Computed values

Q: What does r2SCAN+rVV10 with HSE06 band edges give for a Sb<sub>Ga</sub> center in CuAu-ordered GaSb<sub>0.5</sub>As<sub>0.5</sub> (P-4m2, #115) (remark: further charges may be stable)?
A: The free-to-bound emission linewidth at room temperature (hole capture in charge state 0) is 0.24 eV.

Task: estimate the r2SCAN with HSE06 band edges result for interstitial Li in ZrP2O7 (Pnnm) (remark: further charges may be stable; The perfect crystal gains by a distortion that a defect or a carrier set off in another calculation, so it is probably unstable at 0 K, and these numbers are for the undistorted form).
Answer: free-to-bound emission linewidth at room temperature (hole capture in charge state 0) 0.82 eV

Task: estimate the r2SCAN with HSE06 band edges result for a Li<sub>Zn</sub> center in ordered Mg<sub>0.25</sub>Zn<sub>0.75</sub>S (P-43m, #215) (remark: further charges may be stable).
Answer: luminescence band width at room temperature for capture of an electron by the defect with charge 0 0.44 eV

Task: estimate the r2SCAN with HSE06 band edges result for a C<sub>O</sub> center in zircon-type scandium(III) phosphate (I4<sub>1</sub>/amd, #141) (remark: further charges may be stable).
Answer: free-to-bound emission linewidth at room temperature (hole capture in charge state -1) 0.71 eV

Task: estimate the r2SCAN with HSE06 band edges result for O vacancy in IrP3O9 (P-1) (site 2i at 0.33 0.88 0.07) (remark: further charges may be stable).
Answer: free-to-bound emission linewidth at room temperature (hole capture in charge state -1) 0.81 eV

Q: What does r2SCAN with HSE06 band edges give for C on O's site in anhydrite (CaSO4) (Cmcm) (site 8f at 0 0.2 0.58)?
A: The luminescence band width at room temperature for capture of an electron by the defect with charge +1 is 0.80 eV.

Task: estimate the DD-RSH-CAM result for O vacancy in Ba3Lu4O9 (R3) (site 9b at 0.0 0.54 0.58) (remark: further charges may be stable).
Answer: free-to-bound emission linewidth at room temperature (hole capture in charge state +1) 0.63 eV

Q: What does r2SCAN with HSE06 band edges give for a F<sub>S</sub> center in calcium indium sulfide (Cccm, #66) (site 8l at 0.21 0.93 0) (remark: further charges may be stable)?
A: The free-to-bound emission linewidth at room temperature (hole capture in charge state -1) is 0.50 eV.